Simulation summary

Formula & Symmetry & Case & Functional & Remark & Result \\
\hline
reaction Cu(hfac)2* → Cu(CF3C(O)CC(CF3)O)(hfac)* + H* on Al-terminated θ-CuAl2(001) precovered with 3.8 CH3 per nm² & - & 1.83 nm² cell, hfac: hexafluoroacetylacetonate & rev-vdW-DF2 & this method missed its lab check on clean surfaces' barriers; the surface itself rearranges; it may split as it lands; the search may have missed a lower arrangement of the layer & barrier height from the adsorbed reactant to the transition state 2.49 eV \\
clean (111) surface of bixbyite Y$_2$O$_3$ & - & reaction Y* + CH3OH(g) → Y(OCH3)* + H* (on O) at a top Y atom (originally bonded to 5 O), 1.94 nm² surface cell & rev-vdW-DF2//r2SCAN+rVV10 & not checked against measurements; a state may be metastable & reaction energy ΔE for taking up the ligand -0.54 eV \\
Ca-doped SrTiO$_3$ perovskite (4 Ca replacing Sr per 8 f.u.) & - & one quasi-random cell, (001) film clamped to the lattice of LaNiO3, space group Pm, pseudocubic axes a ≤ b, single domain at 0 K and fixed strain & LDA & the same calculation in r2SCAN+rVV10 missed its lab check; the perovskite cell's tilts and polarity may come from its cation order; for one orientation of the dopants; the cell is polar, so this may be a frozen ferroelectric's response; r2SCAN+rVV10 missed a lab check of how strain shifts anatase's soft mode; omits the quantum motion that keeps real SrTiO3 non-polar & out-of-plane induced polarization at 1 MV/cm (softer sense) 6.03 μC/cm2; out-of-plane energy storage density at 1 MV/cm (softer polarity) 3.31 J/cm³ \\
Sc-doped rutile TiO$_2$ with 2 Sc replacing Ti and 1 O vacancy per 8 formula units & - & (101) film strained to lattice-match MoO$_2$, minimum-energy configuration among those sampled, P1 space group, ideal rutile coordinate system & PBEsol on r2SCAN+rVV10 geometries & not checked against measurements & mean Z*$_{aa}$(Ti) 5.06 e; mean titanium dynamical effective charge along the b axis 5.35 e; mean titanium Born dynamical charge along c 6.13 e; mean Z*$_{aa}$(Sc) 3.94 e; mean scandium dynamical effective charge along the b axis 4.17 e; mean scandium Born dynamical charge along c 5.02 e \\
aluminum nitride & - & Zn atom occupying an Al lattice site neighboring a N vacancy ($\mathrm{Zn_{Al}}$–$\mathrm{V_{N}}$), charge 0, atom: Al with 3 N at 1.87 to 1.88 Å, 1.9 Å from the defect & r2SCAN & the vacancy's electrons may be shared out unevenly & net Bader charge on Al in the ground state 1.93 e; Δq$_{Bader}$(Al) relative to the pristine bulk -0.48 e \\
amorphous In-Ga-Zn-O (In:Ga:Zn = 2:2:1) & - & O atom (bonded to 3 In and 1 Zn; 3.79 Å from the defect) at interstitial H (charge +1; as a hydroxyl; nearest metals In at 2.4 Å, In at 2.6 Å, Ga at 2.7 Å, In at 3.1 Å and In at 3.3 Å) & LAK on r2SCAN geometries & such values missed their lab check; a learned potential made the glass; includes a lasting rearrangement of the glass & ¹⁷O QCC (C_Q) -1.75 MHz \\
amorphous In-Ga-Zn oxide (In:Ga:Zn = 2:1:3) & - & In atom (bonded to 6 O at 2.09 to 2.25 Å), defect-free, quenched sample 1 & r2SCAN & such values missed their lab check, which had only other elements; a learned potential made the glass & ¹¹⁵In NMR quadrupolar coupling parameter C_Q -144 MHz; quadrupole asymmetry parameter η 0.35 \\
Ru(0001), with a quarter layer of O in hcp hollows (2×2) & - & Cl atom (bonded to Ta, and to 2 Ru of the surface) of intact adsorbed TaCl5, coverage 0.99 per nm² & PBEsol ΔSCF on r2SCAN+rVV10 geometries & its lab check passed, but had no case like this & Fermi-referenced Cl 2p3/2 XPS binding energy calibrated to a single measured peak 198.95 eV \\
bare CoSi2(111), ending in a Si-Co-Si trilayer & - & O atom (bonded to C, and to Si of the surface) of intact adsorbed acetic acid, coverage 0.91 per nm² & r2SCAN+rVV10 & at best metastable, as a reacted form is lower & bond distance R(O–C) 1.26 Å; r(O_ads–Si_surf) 1.81 Å; z coordinate relative to the highest non-hydrogen atom of the slab without adsorbate 1.7 Å \\
Ir(111), with a quarter layer of O in fcc hollows (2×2) & - & surface Ir atom (bonded to H and 9 Ir; 1.2 Å below the adsorbate-free surface's top heavy atom; one of 2 alike) beside intact adsorbed Ta(NMe2)5, coverage 0.98 per nm² & RPBE ΔSCF on r2SCAN+rVV10 geometries & its lab check passed, but had no case like this; at best metastable, as a reacted form is lower & Fermi-referenced Ir 4f7/2 XPS binding energy calibrated to a single measured peak 60.29 eV; Ir 4f7/2 core-level shift with respect to the substrate line -0.51 eV \\
the gas-phase dissociative ionization e⁻ + MoO(NMe2)2 → MoO(NMe2) + NMe2⁺ + 2 e⁻ & - & - & PBE0-D3(BJ)//ωB97X-D3(BJ) & not checked against measurements; a ground state's spin is unsure; the ion is taken intact, though it has a lower isomer & 0 K thermochemical limit for the reaction 11.74 eV \\
OH-terminated amorphous Al$_2$O$_3$ (7.2 OH nm⁻²) & - & reaction GeH4 → GeH3* + H* (with the H going to the surface's O), 1.11 nm² supercell & r2SCAN+rVV10 & one patch of a glass that a learned potential made; the slab has a lower form & q$_B$(reacting Al, TS) from Bader charge analysis 2.56 e; q$_B$(reacting O, TS) from Bader charge analysis -1.56 e; q$_B$(reacting Ge, TS) from Bader charge analysis 0.59 e; q$_B$(reacting H, TS) from Bader charge analysis 0.35 e \\
amorphous In-Ga-Zn oxide (In:Ga:Zn = 3:2:1) & - & O atom (bonded to 4 In; 3.26 Å from the defect) at an O vacancy (charge 0; the missing O was bonded to 2 In, 1 Ga and 1 Zn; nearest metals Zn at 1.7 Å, Ga at 1.7 Å, In at 2.6 Å, In at 3.0 Å and In at 3.7 Å) & r2SCAN & not checked against measurements; a learned potential made the glass; with the core hole its sign may differ & initial-state O 1s core-level binding energy shift relative to the O average in the defect-free film -0.42 eV; initial-state O 1s core-level binding energy shift relative to the same atom in the defect-free structure 0.03 eV \\
gallium arsenide & - & Bi atom occupying a Ga lattice site ($\mathrm{Bi_{Ga}}$) & r2SCAN with HSE06 band edges & - & lowest value of q among the stable charge states 0.00 e \\
oxygen interstitial (O_i) in a-In-Ga-Zn-O with In:Ga:Zn = 1:2:1 & - & at a site where it rests at charge 0 as a peroxide ion, with O bonded to Ga at 1.93 Å, Zn at 2.11 Å, and O bonded to Ga at 1.93 Å, In at 2.23 Å & HISS & a learned potential made the glass; not checked against measurements, and a related check on crystals missed; a single hole may be bound too weakly; one site in one model & U_eff -0.35 eV \\
EtI adsorbed on Si(100)-(2×1), with one H on each dimer atom & - & coverage 0.85 per nm², intact & HSE06-D3//r2SCAN+rVV10 & not checked against measurements & adsorption energy, defined as E(adsorbate/surface) − E(surface) − E(free adsorbate) -0.44 eV \\
adsorbate-free Rh(111) & - & P atom (bonded to 3 Rh of the surface) of reacted PCl3 (split into P (on Rh) and 3 × Cl (on Rh)), adsorption density 1.01 nm⁻² & PBEsol ΔSCF on r2SCAN+rVV10 geometries & its lab check passed, but had no case like this; other products may be lower & Fermi-referenced P 2p3/2 XPS binding energy calibrated to a single measured peak 128.72 eV \\
dangling bond of Si3≡C• type near the SiO$_2$ interface with both polar faces of 4H-SiC (model 3) & - & 0.8 Å into the 4H-SiC from interface 2, the C face, (000-1), of 4H-SiC against SiO2, total charge 0, reaction: C• + H2 → C-H + H & HISS & one path at one site in one model; the same calculation in HSE06 missed its lab check & activation barrier in the forward direction 0.14 eV; E$_a$,rev 0.36 eV; energy difference between final and initial states, E$_f$ − E$_i$ -0.21 eV \\
CuAu-I Ga$_{0.5}$Al$_{0.5}$As & - & Gd atom occupying an Al lattice site ($\mathrm{Gd_{Al}}$), alloy with ordered site occupancies, growth conditions best suited to forming the defect, μ_Gd − μ_Gd(elemental) = -2.7 eV, μ_Al − μ_Al(elemental) = -0.34 eV & r2SCAN with HSE06 band edges & the guest's 4f shell is frozen; not checked against measurements & formation energy at the VBM for charge state +2 3.06 eV; formation energy at the VBM for charge state 0 2.35 eV; formation energy at the VBM for charge state -2 6.98 eV; defect formation enthalpy with the Fermi energy at midgap 2.35 eV \\
Mo adatom on free-standing single-layer 1H-MoS$_2$ under 2% biaxial tensile strain, with one S vacancy in the top face and one in the bottom face as close as possible & - & - & RPBE on r2SCAN+rVV10 geometries & the same calculation in r2SCAN+rVV10 missed its lab check & binding energy at the most stable site, relative to the free atom (positive = bound) 3.60 eV; energy at the penetration transition state, referenced to the free atom -1.52 eV; energy change from an adatom on the pristine sheet to the most stable site -2.58 eV; transition-state energy of through-layer migration, adatom on the pristine layer as reference -0.50 eV \\
gaseous TaMe5 & - & name: pentamethyltantalum & ωB97X-D3(BJ) & - & shortest distance from the central tantalum atom to a ligand carbon atom 2.143 Å; longest center-to-ligand Ta–C distance 2.175 Å; smallest angle between two Ta–C bonds at the same Ta atom 82 degrees; widest C–Ta–C angle 136 degrees \\
homogeneous gas reaction in which SiH(CH$_3$)$_3$ and SiH$_2$Cl$_2$ swap ligands to yield SiCl(CH$_3$)$_3$ and SiH$_3$Cl & - & - & transition-state theory with Eckart tunneling on CCSD(T)//ωB97X-D3(BJ) & not checked against measurements & log10 k$_{HPL}$ at 100 °C (k in cm³/molecule/s) -36.5; log10 k$_{HPL}$ at 200 °C (k in cm³/molecule/s) -31.8; log10 k$_{HPL}$ at 300 °C (k in cm³/molecule/s) -28.7; log10 k$_{HPL}$ at 400 °C (k in cm³/molecule/s) -26.5 \\
clean copper (111) surface & - & reaction HfI4 → HfI3* + I* at a full inhibitor layer of acetic acid (bound by AcOH → C2H3O2* + ½ H2; 6.7 per nm²), less one molecule per cell,, 1.48 nm² supercell & rev-vdW-DF2//r2SCAN+rVV10 & not checked against measurements; from a constrained structure, not a true saddle; the inhibitors move aside, over an unknown barrier; the top may be a constrained point on the way into the layer & apparent activation energy relative to the separated reactants 0.23 eV; change in transition-state energy on inhibition, inhibited minus uninhibited, most favourable site on each surface 2.20 eV \\
an isolated pair of neutral V and Co atoms & - & lowest electronic state found, relative to the separate atoms & scalar-relativistic PBE0 & not checked against measurements & interaction energy at a separation of 1.8 Å -0.293 eV \\
Heusler Cu$_2$HfAl & - & - & RPBE + Boltzmann transport with electron-phonon scattering & the same calculation in r2SCAN missed its lab check on Hall coefficients for a constant mean free path & ordinary low-field Hall coefficient R$_H$ at 295 K (negative for electrons) -2.69 ×10⁻¹⁰ m³/C; lattice-scattering-limited Hall mobility at 295 K 20 cm² V⁻¹ s⁻¹ \\
outward transport of hydrogen atoms at the PtSi (011) facet terminated by silicon & - & axes b < a < c, 1.3 H atoms/nm², from its most stable site up to 2.37 Å deep to that on the surface, no tunneling & r2SCAN+rVV10 + harmonic transition-state theory on rescaled rev-vdW-DF2 geometries and vibrations & not checked against measurements; a host atom moved far off its site & log10 k (k in s⁻¹) at 200 °C 7.4; log10 k (k in s⁻¹) at 300 °C 8.4; log10 k (k in s⁻¹) at 400 °C 9.2 \\
the gas-phase reaction Sn(GeH3)Cl3 → SnCl3 + GeH3 & - & - & a collision-limit estimate on PBE0-D3(BJ) & not checked against measurements & upper limit of log10 k∞ (k∞ in s⁻¹) at 200 °C -9.4; upper limit of log10 k∞ (k∞ in s⁻¹) at 300 °C -4.5; upper limit of log10 k∞ (k∞ in s⁻¹) at 400 °C -1.1 \\
4H-silicon carbide & - & F atom occupying a C lattice site ($\mathrm{F_{C}}$), 4H polytype, charge +2, spin 1/2, on the quasi-cubic site of C, about Cs symmetry, nucleus: Si with 4 C at 1.88 to 1.89 Å, 3.14 Å from the atom with the most spin & HSE06 & this charge is never the stable one; the isotropic part lacks core polarization & Fermi-contact hyperfine coupling a for silicon-29 -108 MHz; axial spin-dipolar term b of the ²⁹Si A-tensor (A∥ = a$_{iso}$ + 2b) -1.19 MHz \\
rhombohedral dicalcium nitride & #166 & r2SCAN-relaxed structure & HSE06 & without dispersion, so weakly bound layers or chains may lie too far apart & ⟨v$_F$⟩ 6.25 ×10⁵ m/s \\
isolated system of one neutral vanadium atom and one neutral cadmium atom & - & lowest state identified, atoms colliding head-on, vs. initial relative kinetic energy & scalar-relativistic Hartree-Fock & not checked against measurements & classical turning point at 1000 eV 0.605 Å; classical turning point at 3000 eV 0.4201 Å \\
hexagonal cobalt & #194 & cleavage through a sheet of Be on Co sites in the (0001) plane, Be at the cleaved surface after relaxation, Be areal density 4.78 nm⁻², i.e. 1 per 4 in-plane primitive cells, uncharged cell, interlayer spacing 1.98 Å at the cut & PBEsol & - & WF (of the face with Be) 4.96 eV \\
single La impurity atom in H-free SiOC glass with 9% C & - & average of the lowest-energy sites of the cells & r2SCAN & not checked against measurements; the glass is a bond-switching model; a charge between them is left out, as it didn't stay on the guest & ε(3+/+) − E$_v$ 1.78 eV \\